{"formula": "monoclinic hafnium oxide", "case": "Te_{O}, O site surrounded by 3 Hf atoms averaging 2.08 Å away, m_tot(q = +1) = 1 μB, m_tot(q = 0) = 0 μB", "xc": "HISS + one-dimensional multiphonon theory with HSE06 coupling", "remark": "it has rearranged away from the named sites; one charge is never the lowest (negative U); other routes probably dominate; depends on where the coupling is taken; such values missed their lab check badly, and real capture can be far faster", "σn (direct multiphonon, 300 K, q = +1) [cm²]": 9e-24}